## Hf5MoN6 (P-62m, hexagonal)
r2SCAN results
volume: 11.3 Å³ per atom

## ScTiSi (P4/nmm, tetragonal), vanadium replacing titanium, 1 out of 8
OFR2 results
ΔE_sub: 0.14 eV